Computed values

compound, system, theory, remark, result
O vacancy with added 2 Cl near the interface of SiO2 on Si(001) (model 2), 0.8 Å into the Si from interface 1, HISS, one site in one model; a metastable level in HSE06; the passivant doesn't stay bonded at the defect; the same calculation in HSE06 missed its lab check, energy of the -1/-2 charge transition level above the valence-band maximum of silicon 1.24 eV
In replacing Si near the interface of HfO2 on Si(001), "3.0 Å into the Si from interface 1, the upper (001) face of Si against HfO2", HISS, one site in one model; the same calculation in HSE06 missed its lab check, energy of the +1/0 charge transition level above the valence-band maximum of silicon 0.05 eV; energy of the 0/-1 charge transition level above the valence-band maximum of silicon 0.43 eV
complex of hydrogen with silicon-site phosphorus close to where Si3N4 meets (001)-oriented Si, 9.3 Å into the Si from interface 1, r2SCAN, one site in one model; one charge is only metastable; the passivant doesn't stay bonded at the defect; the same calculation in HSE06 missed its lab check, energy of the +2/+1 charge transition level above the valence-band maximum of silicon -0.01 eV
interstitial O near the interface of HfO2/SiO2 on Si(001), "0.6 Å into the Si from interface 1, the upper (001) face of Si against SiO2, bonded to 2 Si at charge 0, bonded to 2 Si at charge -2", TASK, one site in one model; one charge is only metastable; its rebonding leaves an atom further out short of a bond; the defect moves or rebonds away from this site; not converged with the cell's size; its depth differs with its charge; the same calculation in HSE06 missed its lab check, energy of the 0/-1 charge transition level above the valence-band maximum of silicon 3.15 eV; energy of the 0/-2 charge transition level above the valence-band maximum of silicon 2.13 eV